Computed values

Formula & Case & Functional & Remark & Result \\
\hline
otherwise H-terminated Si(001)-2×1 & band of the symmetric Ge-H stretch of GeH2 bonded to two Ge (one mode per cell) at the reacting site after the step Ge2H6(g) → Ge2H5* + H* (at the two atoms of one dimer (bare Si and bare Ge)), computational cell 2.4 nm² in area & rev-vdW-DF2 & the product may have lower forms & bond length averaged over the stretching bonds 1.547 Å \\
bare β-Si3N4(0001) & band of the N-C stretch of CH3 bonded to N (mixed with the N-C stretch of CH2 bonded to C and N; the higher in wavenumber of 2 such; one mode per cell) at the reacting site after the step Hf(NEtMe)4 → Hf(NEtMe)3* + NEtMe*, 1.5 nm² cell & rev-vdW-DF2 & the product may have lower forms & bond length averaged over the stretching bonds 1.461 Å \\
amorphous SiO$_2$ surface with 4.1 OH groups per nm² & band of the O-H stretch of weakly hydrogen-bonded OH bonded to Hf and Si (one mode per cell) at the reacting site before the step (O)2HfCl2* + H2O → (O)2HfCl(OH)* + HCl (earlier: HfCl4 binds at O-H and loses Cl as HCl, then the grafted group loses Cl as HCl to another O-H), computational cell 1.5 nm² in area & r2SCAN+rVV10 & one small patch, and a learned potential made the glass & bond length averaged over the stretching bonds 0.971 Å; Cartesian IFC between the bonded atoms in the bond direction 45.1 eV/Å²; H-bond contact distance between H and Cl 2.37 Å \\
α-Al$_2$O$_3$(0001) (hydroxylated, bridging OH: 15.3 nm⁻²) & band of the C-H stretch of CH bonded to two C and Ru (4 modes per cell) at the reacting site after the step O-H* + Ru(EtCp)2 → O-Ru(EtCp)* + EtCpH, computational cell 1.4 nm² in area & r2SCAN+rVV10 & the product may have lower forms & bond length averaged over the stretching bonds 1.083 Å; Cartesian IFC between the bonded atoms in the bond direction 33.1 eV/Å² \\
hydroxylated ($\bar{1}$11) face of monoclinic-phase HfO$_2$ with singly coordinated OH at 2.3 nm⁻² and bridging OH at 2.3 nm⁻² & band of the C-H stretch of CH3 bonded to Al and Hf (the higher in wavenumber of 2 such; one mode per cell) at the reacting site after the step O-H* + AlMe3 → O-AlMe2* + CH4, computational cell 1.3 nm² in area & GGA-PBEsol & the product may have lower forms & bond length averaged over the stretching bonds 1.110 Å \\
clean Ru(0001) & band of the symmetric Ru-Ti stretch of Ti bonded to two Cl and four Ru (mixed with the symmetric Ti-Cl stretch of Cl bonded to Ru and Ti; one mode per cell) at the reacting site after the step TiCl3* → TiCl2* + Cl* (earlier: TiCl4 dissociates at its bond to Cl), computational cell 1.0 nm² in area & r2SCAN+rVV10 & the product may have lower forms & bond length averaged over the stretching bonds 2.438 Å; Cartesian IFC between the bonded atoms in the bond direction 4.4 eV/Å²; participation of the named motion in the band 35 % \\
amorphous InGaZnO4 with 6.9 OH per nm² & band of the symmetric Si-C stretch of CH3 bonded to Si (one mode per cell) at the reacting site before the step O-H* + O-SiMe2(NMe2)* → (O)2SiMe2* + HNMe2 (earlier: SiMe2(NMe2)2 binds at O-H and loses NMe2 as HNMe2), 1.2 nm² cell & r2SCAN+rVV10 & one small patch, and a learned potential made the glass & bond length averaged over the stretching bonds 1.857 Å; Cartesian IFC between the bonded atoms in the bond direction 15.3 eV/Å²; participation of the named motion in the band 66 % \\